| crystal | symmetry | functional | result |
|---|---|---|---|
| Sc<sub>4</sub>TiCu<sub>5</sub> | P4/mmm, #123 | r²SCAN | unscreened plasma energy of free electrons 4.53 eV; least unscreened plasma energy over polarisations 3.44 eV; lowest plasmon 13.22 eV; plasmonic quality −ε1/ε2 at 633 nm 0.34; sunlight absorbed by an opaque piece 41 %; daylight through a 10 nm film 49 % |
| Zr<sub>4</sub>CoBi | P2<sub>1</sub>/m, #11 | r²SCAN | unscreened plasma energy of free electrons 1.83 eV; least unscreened plasma energy over polarisations 1.50 eV; lowest plasmon 15.89 eV; sunlight absorbed by an opaque piece 46 %; daylight through a 10 nm film 21 %; width of hyperbolic range 0.00 eV |
| CaPd<sub>3</sub>Al<sub>2</sub> | P6/mmm, #191 | r²SCAN | unscreened plasma energy of free electrons 5.26 eV; least unscreened plasma energy over polarisations 2.66 eV; lowest plasmon 10.64 eV; plasmonic quality −ε1/ε2 at 633 nm 1.3; sunlight absorbed by an opaque piece 31 %; daylight through a 10 nm film 41 % |
| Zr2TaZn6 | P6/mmm | r²SCAN | unscreened plasma energy of free electrons 3.58 eV; least unscreened plasma energy over polarisations 3.00 eV; lowest plasmon 15.98 eV; sunlight absorbed by an opaque piece 48 %; daylight through a 10 nm film 27 %; width of hyperbolic range 0.00 eV |
| Ti2Ta2C3 | C2/m | r²SCAN | unscreened plasma energy of free electrons 3.44 eV; least unscreened plasma energy over polarisations 2.91 eV; lowest plasmon 22.86 eV; sunlight absorbed by an opaque piece 46 %; daylight through a 10 nm film 24 %; width of hyperbolic range 0.00 eV |
| Y3Cu2Sn4 | C2/m | r²SCAN | unscreened plasma energy of free electrons 3.09 eV; least unscreened plasma energy over polarisations 2.52 eV; lowest plasmon 13.78 eV; sunlight absorbed by an opaque piece 48 %; daylight through a 10 nm film 23 %; width of hyperbolic range 0.00 eV |
| BaSrPt<sub>8</sub>B<sub>2</sub> | P6/mmm, #191 | r²SCAN | unscreened plasma energy of free electrons 3.78 eV; least unscreened plasma energy over polarisations 3.17 eV; lowest plasmon 21.71 eV; sunlight absorbed by an opaque piece 43 %; daylight through a 10 nm film 25 %; width of hyperbolic range 0.00 eV |
| ThZn3Ga | I4mm | r²SCAN | unscreened plasma energy of free electrons 4.64 eV; least unscreened plasma energy over polarisations 4.47 eV; lowest plasmon 13.91 eV; plasmonic quality −ε1/ε2 at 633 nm 0.03; sunlight absorbed by an opaque piece 41 %; daylight through a 10 nm film 19 % |
| PtBi<sub>2</sub>Te | Pnma, #62 | r2SCAN+rVV10 | unscreened plasma energy of free electrons 3.09 eV; least unscreened plasma energy over polarisations 2.77 eV; lowest plasmon 16.35 eV; plasmonic quality −ε1/ε2 at 633 nm 0.17; sunlight absorbed by an opaque piece 37 %; daylight through a 10 nm film 17 % |
| Sc<sub>2</sub>GaAl | P4/mmm, #123 | r²SCAN | unscreened plasma energy of free electrons 3.79 eV; lowest plasmon 14.45 eV; plasmonic quality −ε1/ε2 at 633 nm 0.03; sunlight absorbed by an opaque piece 43 %; daylight through a 10 nm film 18 %; width of hyperbolic range 0.00 eV |
| Y<sub>2</sub>Sn<sub>5</sub> | Pmmn, #59 | r²SCAN | unscreened plasma energy of free electrons 4.54 eV; least unscreened plasma energy over polarisations 2.43 eV; lowest plasmon 14.11 eV; plasmonic quality −ε1/ε2 at 633 nm 0.33; sunlight absorbed by an opaque piece 34 %; daylight through a 10 nm film 23 % |
| YSc2AgN | P4/mmm, tetragonal | r²SCAN | unscreened plasma energy of free electrons 2.33 eV; least unscreened plasma energy over polarisations 1.96 eV; lowest plasmon 12.46 eV; sunlight absorbed by an opaque piece 55 %; daylight through a 10 nm film 34 %; width of hyperbolic range 0.00 eV |
| Ca<sub>2</sub>AgIn | P4/mmm, #123 | r²SCAN | unscreened plasma energy of free electrons 5.68 eV; lowest plasmon 10.49 eV; plasmonic quality −ε1/ε2 at 633 nm 0.57; sunlight absorbed by an opaque piece 34 %; daylight through a 10 nm film 45 %; width of hyperbolic range 0.00 eV |
| Ni<sub>2</sub>CoS<sub>6</sub> | C2/m, #12 | r2SCAN+rVV10 | unscreened plasma energy of free electrons 2.53 eV; least unscreened plasma energy over polarisations 1.61 eV; lowest plasmon 22.01 eV; sunlight absorbed by an opaque piece 51 %; daylight through a 10 nm film 29 %; width of hyperbolic range 0.00 eV |
| Sc<sub>4</sub>Cu<sub>2</sub>AgAl | R-3m, #166 | r²SCAN | unscreened plasma energy of free electrons 3.97 eV; least unscreened plasma energy over polarisations 3.41 eV; lowest plasmon 13.01 eV; plasmonic quality −ε1/ε2 at 633 nm 0.02; sunlight absorbed by an opaque piece 46 %; daylight through a 10 nm film 36 % |
| ZrNb4Ru5 | P4/mmm | r²SCAN | unscreened plasma energy of free electrons 4.91 eV; least unscreened plasma energy over polarisations 4.06 eV; lowest plasmon 11.10 eV; sunlight absorbed by an opaque piece 39 %; daylight through a 10 nm film 15 %; width of hyperbolic range 0.00 eV |
| AgCuF<sub>4</sub> | I4/mcm, #140 | r2SCAN+U | unscreened plasma energy of free electrons 1.33 eV; least unscreened plasma energy over polarisations 1.24 eV; lowest plasmon 1.24 eV; width of clear window above plasmon 0.00 eV; sunlight absorbed by an opaque piece 79 %; daylight through a 10 nm film 88 % |
| LaCu2GaAl | P4/nmm | r²SCAN | unscreened plasma energy of free electrons 4.80 eV; least unscreened plasma energy over polarisations 4.04 eV; lowest plasmon 13.23 eV; plasmonic quality −ε1/ε2 at 633 nm 0.39; sunlight absorbed by an opaque piece 36 %; daylight through a 10 nm film 33 % |
| MgFe<sub>6</sub>Sn<sub>6</sub> | P6/mmm, #191 | r²SCAN | unscreened plasma energy of free electrons 1.96 eV; least unscreened plasma energy over polarisations 1.74 eV; lowest plasmon 15.51 eV; sunlight absorbed by an opaque piece 44 %; daylight through a 10 nm film 19 %; width of hyperbolic range 0.00 eV |
| MgRh<sub>3</sub>Zn<sub>2</sub> | P4/mmm, #123 | r²SCAN | unscreened plasma energy of free electrons 6.76 eV; least unscreened plasma energy over polarisations 6.20 eV; lowest plasmon 12.79 eV; plasmonic quality −ε1/ε2 at 633 nm 0.21; sunlight absorbed by an opaque piece 34 %; daylight through a 10 nm film 34 % |
| Hf2TaRh | P4/mmm | r²SCAN | unscreened plasma energy of free electrons 4.86 eV; least unscreened plasma energy over polarisations 3.11 eV; lowest plasmon 19.48 eV; plasmonic quality −ε1/ε2 at 633 nm 0.36; sunlight absorbed by an opaque piece 37 %; daylight through a 10 nm film 29 % |
| LaZnBi<sub>2</sub> | P4/nmm, #129 | r2SCAN+rVV10 | unscreened plasma energy of free electrons 4.53 eV; least unscreened plasma energy over polarisations 1.41 eV; lowest plasmon 12.13 eV; sunlight absorbed by an opaque piece 41 %; daylight through a 10 nm film 17 %; width of hyperbolic range 0.50 eV |
| ScHf<sub>4</sub>N<sub>4</sub> | I4/m, #87 | r²SCAN | unscreened plasma energy of free electrons 4.25 eV; least unscreened plasma energy over polarisations 3.94 eV; lowest plasmon 18.89 eV; plasmonic quality −ε1/ε2 at 633 nm 0.35; sunlight absorbed by an opaque piece 37 %; daylight through a 10 nm film 25 % |
| Ba<sub>2</sub>Hg<sub>3</sub>Pd<sub>7</sub>O<sub>14</sub> | C2/m, #12 | r²SCAN | unscreened plasma energy of free electrons 1.11 eV; least unscreened plasma energy over polarisations 0.52 eV; lowest plasmon 0.53 eV; width of clear window above plasmon 0.39 eV; sunlight absorbed by an opaque piece 69 %; daylight through a 10 nm film 46 % |
| TiPd5In4 | P4/mmm | r²SCAN | unscreened plasma energy of free electrons 4.85 eV; least unscreened plasma energy over polarisations 2.58 eV; lowest plasmon 11.82 eV; plasmonic quality −ε1/ε2 at 633 nm 0.34; sunlight absorbed by an opaque piece 36 %; daylight through a 10 nm film 34 % |
| ZrCuGe | Pnma, #62 | r²SCAN | unscreened plasma energy of free electrons 3.14 eV; least unscreened plasma energy over polarisations 2.69 eV; lowest plasmon 17.35 eV; sunlight absorbed by an opaque piece 49 %; daylight through a 10 nm film 24 %; width of hyperbolic range 0.00 eV |
| SrYMgIn | P4mm, #99 | r²SCAN | unscreened plasma energy of free electrons 3.32 eV; least unscreened plasma energy over polarisations 2.00 eV; lowest plasmon 10.93 eV; plasmonic quality −ε1/ε2 at 633 nm 0.34; sunlight absorbed by an opaque piece 42 %; daylight through a 10 nm film 30 % |
| Hf<sub>2</sub>FeRh | Fm-3m, #225 | r²SCAN | unscreened plasma energy of free electrons 4.36 eV; lowest plasmon 13.20 eV; sunlight absorbed by an opaque piece 44 %; daylight through a 10 nm film 22 %; mean interband ε2 from 800 to 2500 nm 28 |
| La4SiAs2Se | P2/m | r2SCAN+rVV10 | unscreened plasma energy of free electrons 1.55 eV; least unscreened plasma energy over polarisations 1.33 eV; lowest plasmon 12.50 eV; sunlight absorbed by an opaque piece 65 %; daylight through a 10 nm film 50 %; width of hyperbolic range 0.00 eV |
| Bi<sub>2</sub>AsS | R-3m, #166 | r2SCAN+rVV10 | unscreened plasma energy of free electrons 6.77 eV; least unscreened plasma energy over polarisations 5.79 eV; lowest plasmon 7.16 eV; plasmonic quality −ε1/ε2 at 633 nm 0.52; sunlight absorbed by an opaque piece 25 %; daylight through a 10 nm film 8 % |
| Sc<sub>3</sub>Zr<sub>3</sub>IrTe<sub>2</sub> | P-62m, #189 | r²SCAN | unscreened plasma energy of free electrons 2.80 eV; least unscreened plasma energy over polarisations 1.42 eV; lowest plasmon 16.81 eV; plasmonic quality −ε1/ε2 at 633 nm 0.03; sunlight absorbed by an opaque piece 44 %; daylight through a 10 nm film 24 % |
| Y2RhPt5 | Pbam | r²SCAN | unscreened plasma energy of free electrons 4.54 eV; least unscreened plasma energy over polarisations 4.14 eV; lowest plasmon 13.01 eV; sunlight absorbed by an opaque piece 42 %; daylight through a 10 nm film 18 %; width of hyperbolic range 0.00 eV |